4H-silicon carbide, magnesium-for-silicon substitution paired with a beryllium-for-silicon substitution, 4H polytype, charge -1, spin 1/2, on the hexagonal site of Si and the hexagonal site of Si, about C1 symmetry, nucleus: C with 1 Be at 1.78 Å, 2 Si at 1.86 Å and 1 Mg at 2.19 Å, 3.6 Å from the atom with the most spin; r2SCAN on HSE06 geometries (remark: may be spin-contaminated; in a test radical the isotropic part was over 25% off the all-electron value); isotropic ¹³C hyperfine coupling constant 27.8 MHz; ¹³C anisotropic hyperfine parameter b (A∥ = a + 2b) 19.5 MHz
diamond (carbon), substitutional palladium impurity, charge -2, spin 1, about C3v symmetry, nucleus: C with 4 C at 1.49 to 1.57 Å, 2.56 Å from the atom with the most spin, mean of 6 alike; r2SCAN on HSE06 geometries (remark: in a test radical the isotropic part was over 25% off the all-electron value); isotropic ¹³C hyperfine coupling constant -6.59 MHz; ¹³C anisotropic hyperfine parameter b (A∥ = a + 2b) -0.42 MHz